Calculated properties

Y5Te3 in Pnma
functional: r²SCAN
mass per unit volume: 6.18 g cm⁻³
signed distance to the hull of all other phases (positive above): 73 meV atom⁻¹
cohesive energy (E_coh): 4.53 eV/atom
total DOS at the Fermi energy: 0.68 per eV per atom

Pt2Se in Pnma, No. 62
functional: r²SCAN
mass per unit volume: 14.07 g cm⁻³
signed distance to the hull of all other phases (positive above): 303 meV atom⁻¹
cohesive energy (E_coh): 4.61 eV/atom
total DOS at the Fermi energy: 0.47 per eV per atom

Cu2GeS2Se2Zn in Pmn21, No. 31
functional: r²SCAN
mass per unit volume: 5.03 g cm⁻³
signed distance to the hull of all other phases (positive above): 7 meV atom⁻¹
cohesive energy (E_coh): 3.51 eV/atom

Zr21Ta14C35O in R3, no spin
functional: r²SCAN
mass per unit volume: 9.46 g cm⁻³
cohesive energy (E_coh): 7.95 eV/atom
total DOS at the Fermi energy: 0.234 per eV per atom